BEEF-vdW on rev-vdW-DF2 geometries predicts that an ordered monolayer of the carboxylic acid C13H26O2 (R-COOH → RCOO* + ½ H2, R = dodecyl) on bare Co(0001) substrate (coverage 3.81 molecules nm⁻², 1 per surface cell) (remark: not checked against measurements; uncertain by about 0.2 μB) has a change in slab spin moment due to the molecular overlayer (ferromagnetic state) of 0.0 μB per molecule.